{"formula": "monoclinic HfO2", "case": "substitutional arsenic on the hafnium site, total magnetization (μB): 1 for q = -4, 0 for q = -5", "xc": "HISS", "remark": "it has rearranged away from the named sites; one charge is never the lowest (negative U); an unsure charge correction; such values missed their lab check", "vertical emission energy if radiative (electron capture at charge -4) [eV]": 0.38, "vertical photoionization energy (electron release from charge -5) [eV]": 2.23}